r2SCAN+rVV10 gives a (100) slab of Sr-Ca-Sn compound SrCaSn (space group Pnma) a surface formation energy of 0.74 J/m².
r2SCAN+rVV10 predicts that a (11-1) slab of M'-type TmTaO4 has a surface formation energy of 1.25 J/m².
DFT-r2SCAN gives a (30-31) slab of iron indium germanide (Fe3InGe2) (space group P6/mmm) a surface formation energy of 1.38 J/m².
r2SCAN+rVV10 gives a (110) slab of Nd(HCO2)(SO4)·H2O (space group P4_1) a surface formation energy of 0.60 J/m².